Calculated properties

Task: estimate the r2SCAN on HSE06 geometries result for substitutional vanadium on the Si site next to an interstitial F atom in 4H-SiC (4H phase, S = 1/2 center at the Si h site, net charge -1 e, local symmetry close to Cs).
Answer: total spin population on the C atoms -0.07 electrons, total spin population on the F atoms 0.01 electrons, total spin population on the Si atoms 0.07 electrons and total spin population on the V atoms 0.99 electrons

Task: estimate the PBEsol on HSE06 geometries result for the S-H pair (S_C–H_i) in C (Fd-3m) (0 charge state, S = 1/2, symmetry close to Cs).
Answer: total spin population on the C atoms 0.72 electrons, total spin population on the H atoms 0.02 electrons and total spin population on the S atoms 0.26 electrons

Task: estimate the PBEsol on HSE06 geometries result for C on O's site next to Y on Hf's site in monoclinic HfO2 (P21/c) (charge 0, spin 1/2, on the O site with 3 Hf at a mean 2.08 Å, about C1 symmetry).
Answer: total spin population on the C atoms 0.66 electrons, total spin population on the Hf atoms 0.09 electrons, total spin population on the O atoms 0.24 electrons and total spin population on the Y atoms 0.00 electrons